Calculated properties

Within r²SCAN+rVV10, a vacant O site at the 180° domain wall lying in the (100) plane of the polar o-phase (Pca2₁) of HfO2 (tetragonal order retained and polar layers in registry across the DW, defect charge +1, site (0.25, 0.75, 0.25) of the nonpolar reference cell, O site coordination 3, 1 defect/51 Å² of DW, DW propagation by intra-tetrahedral O displacement) (remark: not checked against measurements; depends on the cell's width) is found to have a domain-wall motion barrier without the defect, for the same wall area of 0.308 eV.
An ordered monolayer of the amine C4H11N (R-NH2 → RNH2*, R = butyl) on bare β-Ga2O3(010) (1.46 molecules per nm², 1 per cell) was studied in r²SCAN+rVV10 on rev-vdW-DF2 geometries (remark: not checked against measurements; the uncoated surface has a lower, rebuilt form), where its average reaction energy per adsorbate (uncoated surface and gas as reference, negative = favourable) equals -2.41 eV.
The recoil ejection of AlCl from the surface of chlorinated α-Al2O3(0001), with 5.1 terminal Cl and 5.1 bridging OH per nm² (kick along the outward normal to the group fragment of 1 Al and 1 Cl as a whole, which has 3 Al-O bonds to the surface and whose Al lies 2.09 Å below the highest atom, 1.37 nm² cell at 0 K, one trajectory after a recoil of 20.64 eV) was studied in r²SCAN molecular dynamics, where its kinetic energy of the fragment of 1 Al and 1 Cl along the normal (at 6.78 fs) equals 18.70 eV, its kinetic energy of the fragment of 1 Al and 1 Cl along the normal (at 13.74 fs) equals 15.01 eV, its kinetic energy of the fragment of 1 Al and 1 Cl along the normal (at 21.14 fs) equals 11.40 eV, its kinetic energy of the fragment of 1 Al and 1 Cl along the normal (at 30.76 fs) equals 7.97 eV, its kinetic energy of the fragment of 1 Al and 1 Cl along the normal (at 41.26 fs) equals 6.60 eV and its kinetic energy of the fragment of 1 Al and 1 Cl along the normal (at 53.26 fs) equals 5.69 eV.
the reaction TiI* → Ti* + I* on Al-terminated γ-TiAl(110) precovered with 17.5 Al per nm² (supercell area of 1.37 nm²) was studied in harmonic transition-state theory on r²SCAN+rVV10//rev-vdW-DF2 (remark: the same calculation in rev-vdW-DF2 missed its lab check on clean surfaces' barriers; the slab's lower magnetic state isn't used), where its 200 °C forward rate constant, log10(k/s⁻¹) equals 0.6, its 300 °C forward rate constant, log10(k/s⁻¹) equals 2.6, its 400 °C forward rate constant, log10(k/s⁻¹) equals 4.1 and its log10 of the backward rate constant in site⁻¹ s⁻¹ at 300 °C and unit coverages equals 8.4.
An O atom (bonded to 2 In, 1 Ga and 1 Zn; 2.84 Å from the defect) at an O vacancy holding one H (charge +1; as H on metal; the missing O was bonded to 1 In, 2 Ga and 1 Zn; nearest metals Ga at 1.8 Å, Zn at 1.8 Å, In at 2.2 Å, Ga at 2.9 Å and In at 3.7 Å) in non-crystalline In–Ga–Zn oxide with [In]:[Ga]:[Zn] = 2:1:1 was studied in r2SCAN (remark: such values missed their lab check; a learned potential made the glass), where its ¹⁷O quadrupolar coupling constant C_Q equals 2.24 MHz and its quadrupolar asymmetry parameter ηQ equals 0.60.
Within r2SCAN, Ta on In's site in zinc-blende InP (F-43m) (charge +2) is found to have a q_Bader(P) averaged over 4 atoms 2.4 Å from the defect center of -0.95 e and a q_Bader(In) averaged over 12 atoms 4.2 Å from the defect center of 0.83 e.
An ordered monolayer of the carboxylic acid C13H23F3O2 (R-COOH → RCOO* + ½ H2, R = 12,12,12-trifluorododecyl) on bare Ir(111) was studied in BEEF-vdW on rev-vdW-DF2 geometries (remark: not checked against measurements; a thicker slab probably binds a little more strongly; a small difference, which magnifies errors), where its ΔE_rxn per additional molecule for a coverage change from 3.14 to 3.93 nm⁻² (exothermic if negative) equals -1.2 eV and its ΔE_rxn per additional molecule for a coverage change from 3.93 to 4.49 nm⁻² (exothermic if negative) equals -0.6 eV.
a substrate-free ZrO2 film 6 cation layers thick, cut parallel to the (001) plane of the antipolar Pbca crystal (Gd in the cation layer nearest the surface, 2 Gd-for-Zr substitution and 1 missing O per 53 Å² cell, nothing adsorbed, axes of the 10.1 × 5.3 × 5.1 Å cell) was studied in r²SCAN+rVV10 (remark: not checked against measurements; includes a lasting rearrangement of the host), where its ECN_av(Gd) equals 5.15, its mean Gd bond distance equals 2.272 Å, its average Bader charge on the gadolinium atoms equals 2.10 e, its shortest interatomic distance d(Gd–Gd) equals 4.16 Å, its distance from the O vacancy to the nearest Gd atom equals 2.40 Å and its bond-vector change averaged over bonds far from the dopants equals 0.02 Å.
O vacancy with added H near the amorphous La2O3/amorphous HfO2 interface (within non-crystalline HfO2, 0.5 Å from interface no. 1) was studied in r2SCAN (remark: one site in one model; the glass itself may hold the carrier; the same calculation in HSE06 missed its lab check), where its Fermi level above the amorphous La2O3 VBM at which charge states +1 and -1 have equal formation energy equals 3.53 eV.
Within DD-PBE0, fluorine substituting for oxygen in amorphous gallium zinc oxide with Ga:Zn = 1:1 (O site originally coordinated by Ga (1.79 Å) and two Zn (1.90 and 1.95 Å)) (remark: a learned potential made the glass; not checked against measurements; one site in one model) is found to have a Fermi level, counted upwards from the conduction band minimum, at which the ion takes two electrons and parts into a neutral O vacancy and a distant ion (charge +1) of -0.65 eV.
the second transition state in the aqueous cleavage of the Si-N bond of Si(OH)2F-NHSiH3 (a silicon nitride cluster model) by HF with H3PO4 (3 further explicit waters, etchant at 1 mol/L, its parts already together, associative path; at this point: Si-F forms and H transfer) was studied in ωB97M-V/SMD//B3LYP-D4, where its bond order (Wiberg) of the Si–N linkage to the departing fragment equals 0.49, its charge of the central Si in Knizia's intrinsic atomic orbital scheme equals 1.89 e, its IAO charge on the leaving N equals -0.94 e and its Wiberg bond index (WBI) for the incipient Si–F bond equals 0.14.
an interstitial O atom close to the interface between SiO2 and 4H-SiC(1-100) (in 4H-SiC at 0.0 Å from interface 2, charge-dependent bonding: 1 C + 1 Si (+1), 2 Si (-2)) was studied in r2SCAN (remark: one site in one model; the defect moves or rebonds away from this site; the same calculation in HSE06 missed its lab check), where its thermodynamic transition level ε(0/-2) relative to the 4H-SiC valence band maximum equals 2.18 eV.
Within r2SCAN, Al-site Si next to Al-site Ge in 2H-AlN (charge 0, atom: N with 3 Al at 1.87 to 1.88 Å and 1 Ge at 2.02 Å, 2.0 Å from the defect) is found to have a ground-state q_Bader(N) of -2.20 e and a N Bader charge variation ΔQ with respect to the perfect lattice of 0.21 e.
Within RPBE//r²SCAN+rVV10, the reaction 1/2 H2(g) → H(surface) on initially unpassivated gold (100) surface with hydrogen adsorbed to an areal density of 11.9 atoms/nm² (1.34 nm² supercell) (remark: r2SCAN+rVV10 missed its lab check) is found to have a ΔEr averaged over coverage from 0 to this value of 0.31 eV and an incremental reaction energy, averaged from 8.9 per nm² up to this coverage of 0.43 eV.
polar o-Hf0.5Zr0.5O2 co-doped on the cation sublattice with Y (9.38%) and V (9.38%) (zero stress, single Hf13Zr13Y3V3O64 SQS, single domain, axis 1 ∥ long axis, axis 3 ∥ P (fluorite reference)) was studied in HSE06 (remark: not checked against measurements; the polar phase is strongly distorted; functionals disagree widely), where its e33 equals -1.26 C m⁻².
H elimination from adsorbed CH3CHCH2 to adsorbed CH2CHCH2 on Si-terminated PtSi(011) (lattice axes b < a < c) carrying 15.8 preadsorbed Si/nm² (supercell area of 1.58 nm²) was studied in harmonic transition-state theory on RPBE//rev-vdW-DF2 (remark: the surface itself rearranges; the barrier may be too high, as the path starts above the reactants' lowest state; the search may have missed a lower arrangement of the layer), where its 200 °C forward rate constant, log10(k/s⁻¹) equals -4.1, its 300 °C forward rate constant, log10(k/s⁻¹) equals -1.0 and its 400 °C forward rate constant, log10(k/s⁻¹) equals 1.2.